DFT results

SrLaTi2O6 (space group I-42m), neutral La-on-Ti antisite, 40-atom cell
functional: PBEsol
electronic DOS in a window of about ±0.4 eV centered on the Fermi energy: 0.225 states/eV per atom

Ni6Zn8Ga (space group R-3), (0001) surface, 9.7 Å film
functional: PBEsol
WF: 4.2 eV

Ge₁₁Si (space group P31m), neutral Ge vacancy (VGe) (site 2 of 5), supercell of 72 atoms, under germanium-rich conditions
functional: optB88-vdW
remark: doubtful: it includes the strain energy of another functional's geometry
formation enthalpy: 1.4 eV

Ta₂W₅ (space group R3̄m), Mo-for-W substitution (MoW) (next to 4 Ta and 4 W), sublattice concentration 1/20
functional: PET-OMat-S (machine-learned potential)
ΔE_sub: -0.1 eV

AuCuIn4 (space group P4/mmm)
functional: MACE-MPA-0 (machine-learned potential)
Voigt–Reuss–Hill shear modulus: 18.46 GPa
isotropic Young's modulus in the Voigt–Reuss–Hill (VRH) scheme: 49.83 GPa
C11: 79.41 GPa
C12: 41.54 GPa
C13: 43.86 GPa
C33: 79.94 GPa

ordered Mg₂Sc₃Hf₀.₅Zr₀.₅ (space group I4/mmm)
functional: r2SCAN
bulk modulus B: 57 GPa

scheelite-type RbO₄I(001), slab thickness = 9.7 Å
functional: MVS
ionization potential: 8.3 eV

TiBi (space group P4/nmm), sheet, 3 monolayers
functional: r2SCAN+D3(BJ)
electronic DOS in a window of about ±0.2 eV centered on the Fermi energy: 0.692 states/eV per atom

La₃Ag₃Zn₈ (space group C2/m), neutral Ag vacancy (VAg) (next to 4 Ag and 4 Zn), periodic cell with 28 atoms
functional: r2SCAN
average outward relaxation of the first-neighbor shell around the defect: -0.009 Å
maximum displacement of a host atom from its unrelaxed position: 0.067 Å

TiV₃O₆ (space group R3m)
functional: HSE06
electronic DOS in a window of about ±0.4 eV centered on the Fermi energy: 0.322 states/eV per atom

Ru₂Al₃ (space group I4/mmm)
functional: r2SCAN
electronic DOS in a window of about ±0.4 eV centered on the Fermi energy: 0.287 states/eV per atom

Ti₂Ru₃Ga(101) (space group P4/mmm), slab thickness = 11.5 Å
functional: optPBE-vdW
electronic DOS in a window of about ±0.2 eV centered on the Fermi energy: 0.509 states/eV per atom

CaPd₄In₂Sn (space group R3̄m), neutral antisite In on the Pd sublattice (InPd) (14-fold site), 32-atom cell, μ_i = μ_i(pure element)
functional: r2SCAN
remark: doubtful
formation enthalpy: 1.9 eV

Sn₅Ge₃Si₄ (space group P3m1), neutral Sn vacancy (VSn) (site 5 of 5), periodic cell with 36 atoms
functional: r2SCAN
maximum displacement of a host atom from its unrelaxed position: 2.567 Å

Ta3NbV2C3 (space group Cm), neutral Ta vacancy (site 3 of 3), 27-atom cell, from the pure elements
functional: r2SCAN+SOC
remark: doubtful: it includes the strain energy of another functional's geometry
formation enthalpy: 5.0 eV

MgScZr₂(110) (space group P4mm), slab thickness = 6.7 Å
functional: HSE03
electronic DOS in a window of about ±0.2 eV centered on the Fermi energy: 1.126 states/eV per atom

NiSiP₂(112̄0) (space group P3m1), slab thickness = 6.9 Å
functional: r2SCAN+rVV10
WF: 5.4 eV

UBiTe (space group P4/nmm), neutral antisite U on the Bi sublattice (UBi), periodic cell with 24 atoms
functional: PBEsol
electronic DOS in a window of about ±0.4 eV centered on the Fermi energy: 2.256 states/eV per atom
near-E_F spin polarization: 70.45 %
total magnetization of the cell: 18.86 Bohr magnetons
maximum local spin moment: 2.438 Bohr magnetons

La₂Pt₂Ga₃Ge₃ (space group C2)
functional: LDA
remark: doubtful: it includes the strain energy of another functional's geometry
formation energy: -0.8 eV atom⁻¹

Ba₂CuO₃ (space group Immm), Pd-for-Cu substitution (PdCu), sublattice concentration 1/5
functional: HSE06
electronic DOS in a window of about ±0.4 eV centered on the Fermi energy: 0.051 states/eV per atom

Sr₂Cu₃O₅ (space group Cmmm), In-for-Cu substitution (InCu) (site 1 of 2), sublattice concentration 1/12
functional: GAM
electronic DOS in a window of about ±0.4 eV centered on the Fermi energy: 0.222 states/eV per atom

SnGe₁₃ (space group Imm2), neutral Ge vacancy (VGe) (site 2 of 7), periodic cell with 28 atoms
functional: BEEF-vdW
electronic DOS in a window of about ±0.4 eV centered on the Fermi energy: 0.172 states/eV per atom

ordered Si₀.₅Ge₀.₅(001) (space group C2/m), 6.7 Å thick hydrogen-passivated film
functional: LDA
remark: doubtful: the cell's symmetry or starting geometry may have kept it from a lower structure
calculated lowest direct bandgap: 1.627 eV

AgCu₉ (space group P4/m), neutral Cu vacancy (VCu) (next to 12 Cu), periodic cell with 30 atoms
functional: HSE06
electronic DOS in a window of about ±0.4 eV centered on the Fermi energy: 0.229 states/eV per atom